{"compound": "InGaZnO4 in the amorphous state", "system": "O atom (bonded to 2 Ga and 1 Zn; 2.81 Å from the defect) at interstitial H (charge -1; as a hydroxyl; nearest metals Zn at 2.5 Å, Ga at 2.7 Å, Zn at 2.7 Å, In at 2.8 Å and Zn at 2.8 Å)", "method": "HSE06 on r²SCAN geometries", "remark": "such values missed their lab check; a learned potential made the glass; metals trap two of the electrons, and in HSE06 such forms are almost never as stable as charge +1; includes a lasting rearrangement of the glass", "¹⁷O NMR quadrupolar coupling parameter C_Q [MHz]": 5.69}